Simulation summary

formula, symmetry, case, functional, result
Ge, -, -, vdW-DF2, electronic density of states near the Fermi level (within about 0.2 eV) 0.084 states/eV per atom
FeNiZnPb, P4mm, in the FeNiHgPb lattice, DFT (PBEsol), electronic density of states near the Fermi level (within about 0.2 eV) 0.964 states/eV per atom; average electron speed at the Fermi level 2.259 10⁵ m/s; spin polarisation near the Fermi level -60.38 %; maximum local spin moment 2.760 μB